formula; case; theory; remark; mean ICOHP of the intact back bonds to Ti before the modification (lifted surface O bonded to 2 H of the added atoms) [eV]; mean ICOHP of the intact back bonds to Ti after the modification (lifted surface O bonded to 2 H of the added atoms) [eV]
initially bare anatase TiO2(001), after adsorbing 3.1 HCl per nm²; 1.28 nm² cell; r²SCAN+rVV10; "a rebuilt layer, which a real surface needn't reach; from a provisional projection; the starting surface has a lower form"; -7.91; -2.89